DFT results

We ran PET-OMat-S (machine-learned potential) on the (11-20) surface of millerite (NiS) (space group R3m) (9.4 Å film) and found that its surface energy is 0.47 J/m2.
When a Zn_Si center in tetragonal Ca1 Co2 Ge1 Si1 (space group I4mm) (1 of 5 replaced) is calculated with optB86b-vdW, the density of states within about 0.4 eV of the Fermi level is 0.546 states/eV per atom.
We ran HISS on the (110) surface of Fe5O8 (space group C2/m) (14.3 Å film) (remark: doubtful: the run may have ended in a false, metastable or unconverged electronic or spin state) and found that its net magnetic moment is 1.44 μB/atom.
We ran MACE-MPA-0 (machine-learned potential) on a (11-20)-oriented surface of hexagonal ordered Hf0.25Zr0.5Ti0.25N (space group P-6m2) (4.6 Å thick layer) and found that its surface energy is 2.28 J/m2.
When Ti substituting for W in HfTaW2Si2 (space group Fmm2) (12.5% Ti) is calculated with r2SCAN+SOC, the density of states within about 0.4 eV of the Fermi level is 0.584 states/eV per atom.
We ran r2SCAN+SOC on an In_Cd center in tetragonal Bi2 Cd1 (space group I4122) (1 of 8 replaced) (remark: doubtful: it includes the strain energy of another functional's geometry) and found that its substitution energy is -0.03 eV.
We ran GGA-PBEsol on a (0001)-oriented surface of rhombohedral rhodium (space group R-3m) (13.1 Å thick layer) and found that its surface energy is 2.34 J/m2.
We ran HSE on a Sb_Cu center in cubic Cu1 Pt7 (space group Fm-3m) (1 of 4 replaced) (remark: doubtful) and found that its density of states within about 0.4 eV of the Fermi level is 0.837 states/eV per atom.
When a Ga_Al center (5-fold site) in monoclinic Ag2 Al3 La2 (space group C2/m) (1 of 12 replaced) is calculated with HSE, the density of states within about 0.4 eV of the Fermi level is 0.508 states/eV per atom.
We ran vdW-DF-C09 on a V_Ti⁰ center (site 1 of 2) in rhombohedral C1 Nb1 Ti1 (space group R3m) (relative to the pure elements, supercell of 24 atoms) (remark: doubtful: it includes the strain energy of another functional's geometry) and found that its formation energy is 4.59 eV.
We ran HSE on a (001)-oriented surface of orthorhombic potassium cyanide (space group Pmmn) (5.3 Å thick layer) and found that its surface energy is 0.27 J/m2.
We ran HSE on a (11-20)-oriented surface of rhombohedral O2 Sn1 V1 (space group R-3m) (7.6 Å thick layer) and found that its computed band gap is 0.00 eV.
We ran N12 on a (11-20)-oriented surface of rhombohedral La1 Rh1 Sr2 (space group R3m) (10.4 Å thick layer) and found that its density of states within about 0.2 eV of the Fermi level is 0.900 states/eV per atom.
When a Cu_Ir center (site 1 of 3) in orthorhombic Ge3 Ir4 La2 Ti1 (space group C222) (1 of 12 replaced) is calculated with r²SCAN, the density of states within about 0.4 eV of the Fermi level is 0.664 states/eV per atom.
We ran rev-vdW-DF2 on a sheet of Pb2SBr2 (space group Cmcm) (1 layer) and found that its ionization energy is 5.58 eV.
We ran PBE0-1/3 on a P_Te center in monoclinic Al1 Cs1 Te2 (space group C2/c) (1 of 24 replaced) and found that its computed gap between filled and empty levels is 2.542 eV, its net spin moment of the cell is 1 μB and its largest spin moment on one atom is 0.333 μB.
When the (001) surface of ZrPdSb (space group Pnma) (15.8 Å film) is calculated with GGA-PBEsol, the work function is 3.78 eV.
We ran r²SCAN on a neutral Ti vacancy (6-fold site) in Ti7Co6 (space group R-3m) (52-atom cell) and found that its density of states within about 0.4 eV of the Fermi level is 1.039 states/eV per atom.
We ran GGA-PBEsol on a (111)-oriented surface of cubic In3 Sn1 (space group Pm-3m) (8.1 Å thick layer) and found that its surface energy is 0.40 J/m2.
When a H_Li center in trigonal lithium niobate (1 of 14 replaced) is calculated with WC (remark: doubtful: it includes the strain energy of another functional's geometry), the substitution energy is 2.41 eV.
We ran HSE12s on a (010)-oriented surface of monoclinic Ru1 Si2 Sr1 (space group P21/m) (8.1 Å thick layer) and found that its work function is 3.34 eV.
We ran rMS-RPBEl on a S_Se⁰ center (site 2 of 5) in a sheet of Mo2 Nb1 S1 Se5 (calculated in a cell of 27 atoms) and found that its work function is 5.36 eV.
We ran LDA+U on monoclinic C2 N2 Ni1 Se2 (space group C2/m) and found that its net magnetic moment is 0.29 μB/atom.
We ran HSE on a Bi_Zr⁰ center in trigonal Bi2 Hf3 Zn1 Zr3 (space group P31m) (relative to the pure elements, supercell of 27 atoms) (remark: doubtful: it includes the strain energy of another functional's geometry) and found that its formation energy is 2.41 eV.